TaMo₂S₂Se₄ in P3m1, trigonal by vdW-DF3-opt1 => cell volume per atom 19.6 Å^3/atom
KNa2VO4 in I-42m, at 7.5 GPa by HSE06+BSE => binding energy of the lowest zero-momentum exciton 2.589 eV, lowest dipole-allowed exciton energy 3.457 eV, real part of the complex refractive index at 589 nm with excitonic effects 1.846
RbNCO in R3m by DFT (PBEsol) => formation energy -1.01 eV atom⁻¹
HgCd₄Se₅ in R3m, rhombohedral by PET-MAD-S 1.6 (machine-learned potential) => cell volume per atom 29.0 Å^3/atom
CsRbO₂Cl in Cm, monoclinic by HSE06 hybrid DFT => Debye temperature derived from elastic moduli 152.8 K
Rh₇In in Fm3̄m, cubic by r2SCAN meta-GGA => length of lattice vector a 7.713 Å, crystallographic density Dx 12.09 g/cm^3, average nearest-neighbour interatomic distance 2.727 Å
RbOsF₆ in R3̄m, rhombohedral, same cell size and shape as CsOsF₆ by r2SCAN+D3(BJ) => largest single-site spin moment (m_max) 1.679 μ_B
CsBa2O6At in R-3 by HSE06 hybrid DFT => effective mass of electrons 0.70 mₑ